Simulation summary

anhydrite II (anhydrous calcium sulfate), neutral V_S center, 36 atoms/cell by DFT (r2SCAN) → M_tot per cell 6 Bohr magnetons, maximum local spin moment 1.292 Bohr magnetons
In3Al2P3As2 [Cm], (010) surface, 6.1 Å film by DFT (PBEsol) → surface energy 0.77 J m-2
rhombohedral Li₄Ag₂InBi intermetallic [R3m, #160], (112̄0)-oriented surface, d_slab = 4.6 Å by RPBE → average DOS within approximately ±0.2 eV of the Fermi level 0.289 states/eV per atom
trigonal K₂O₇Pb₂Si₂ [P3̄, #147] by MACE-MPA-0 (machine-learned potential) → Voigt–Reuss–Hill shear modulus 21.25 GPa, polycrystalline Young's modulus (Hill) 54.39 GPa, elastic tensor component C11 94.49 GPa, elastic tensor component C12 39.22 GPa, elastic tensor component C13 10.24 GPa, elastic tensor component C33 73.21 GPa